Computed values

amorphous HfO2 with 6.7 OH per 100 Å² of surface, tetrakis(tert-butoxo)hafnium adsorbed on a full inhibitor layer of acetic acid (bound by AcOH + OH* → C2H3O2* + H2O; 6.7 per nm²), less one molecule per cell,, 1.19 nm² of surface per supercell | transition-state theory on r²SCAN+rVV10 (remark: not checked against measurements; crowded by its periodic images; one patch of a glass that a learned potential made; with estimated vibrations) | Arrhenius activation energy of molecular desorption (250 °C): 1.12 eV | log10 of the prefactor of molecular desorption in s⁻¹ (250 °C): 22.2 | log10 of the rate constant of molecular desorption in s⁻¹ (150 °C): 8.9 | log10 of the rate constant of molecular desorption in s⁻¹ (250 °C): 11.4
amorphous InGaZnO4 of low density (4.75 g/cm³), Zn atom (bonded to 4 O; 3.47 Å from the defect) at an O vacancy holding two H (charge 0; as two H on metals; the missing O was bonded to 2 In, 1 Ga and 1 Zn; nearest metals Zn at 2.0 Å, Ga at 2.4 Å, In at 2.5 Å, In at 2.5 Å and Ga at 3.3 Å) | r²SCAN (remark: not checked against measurements; a learned potential made the glass; with the core hole its sign may differ) | initial-state Zn 1s binding-energy shift (relative to its element's mean in the defect-free film): -0.34 eV | initial-state Zn 1s binding-energy shift (relative to the same atom without the defect): 0.01 eV
the reaction Ti(CH3NCH2)(N(CH3)2)Cl2* → Ti(N(CH3)2)Cl2* + CH3NCH2* on Al-terminated Al3Ti(110) | rev-vdW-DF2 (remark: this method puts whole depositions too far uphill) | reaction energy (each species adsorbed separately): 0.21 eV
dissociative (e,2e) reaction of gas-phase TaCl4(OSiH3) leading to neutral TaCl3(OSiH3) and the Cl⁺ ion | B2GP-PLYP-D3(BJ)//ωB97X-D3(BJ) (remark: not checked against measurements) | thermochemical threshold energy at 0 K: 16.85 eV
reaction Ru(chd)* → Ru(cyclo[CH2CHCHCHCHCH])* + H* on Ru/Si-terminated CsCl-type RuSi(110), chd: 1,3-cyclohexadiene | rev-vdW-DF2 (remark: this method puts whole depositions too far uphill) | reaction energy (each species adsorbed separately): 0.09 eV
H at an interstitial site in amorphous In-Ga-Zn oxide (In:Ga:Zn = 1:2:1 at. ratio), mean over 3 sites with 1 In + 1 Ga + 1 Zn around the hydroxyl's O, Fermi level at the conduction band minimum, against ½H2 | HSE06 (remark: a learned potential made the glass; not checked against measurements) | formation energy (charge +1): -0.20 eV
the gas-phase abstraction SiCl(CH3)3 + SiH3 → Si(CH3)3 + SiH3Cl | transition-state theory with Eckart tunneling on PBE0-D3(BJ)//ωB97X-D3(BJ) | log10 of the rate constant in cm³ molecule⁻¹ s⁻¹ (100 °C, high-pressure limit): -24.8 | log10 of the rate constant in cm³ molecule⁻¹ s⁻¹ (200 °C, high-pressure limit): -22.4 | log10 of the rate constant in cm³ molecule⁻¹ s⁻¹ (300 °C, high-pressure limit): -20.8 | log10 of the rate constant in cm³ molecule⁻¹ s⁻¹ (400 °C, high-pressure limit): -19.6
first intermediate in the aqueous cleavage of the Si-Ge bond of Si(OSiH3)3-GeH3 (a cluster model of SiGe under its native oxide) by water, 3 further explicit waters, in pure water, associative path; at this point: adduct | B3LYP-D4/C-PCM | Si-Ge distance (bond to the leaving group): 2.391 Å
gas-phase reaction GaH2(OEt) → GaH3 + MeCHO | r²SCAN-D4//PBE0-D3(BJ) (remark: not checked against measurements) | reaction enthalpy at 298 K: 131.3 kJ/mol
gaseous Au(CO)⁻, singlet, anion of: carbonylgold | ωB97X-D3(BJ) | Au-C distance: 2.827 Å
amorphous phase of In-Ga-Zn-O with 1:3:2 cation stoichiometry, O atom (neighbours Ga at 1.83 Å (which has 4 O), Ga at 1.87 Å (4 O), Zn at 1.97 Å (4 O); 2.55 Å from the defect) at an O vacancy holding one H (charge +1; as H on metal; the missing O was bonded to 3 Ga and 1 Zn; nearest metals Ga at 1.8 Å, Ga at 2.2 Å, Ga at 2.3 Å, Zn at 2.3 Å and Ga at 2.9 Å) | r²SCAN ΔSCF (remark: not checked against measurements; a learned potential made the glass; without the cell's charged background, about 0.2 eV higher per unit of positive charge) | core-level O 1s binding-energy shift (relative to its element's mean in the defect-free film): 0.42 eV
V–O bond cleavage in VO(OH)2-OVO(OH)2 (a cluster model of V2O5) by HF in aqueous solution, 3 additional explicit water molecules, 1 M etchant, pathway in which the metal first binds the incoming group | PBE0-D3(BJ)/SMD//B3LYP-D4 (remark: this method missed its lab check; the metal has fewer neighbors than in many solids, so may react far more easily than its film; the metal may hold too few waters; ωB97M-V's barriers on metals are below measured ones; forms with a further bridge, which can be much lower, were left out) | Gibbs energy barrier at 25 °C (largest rise from the reactants or any minimum reached first): 63.4 kJ/mol | log10 of the Eyring rate per bond in s⁻¹ (25 °C, 1 mol/L of etchant): 1.7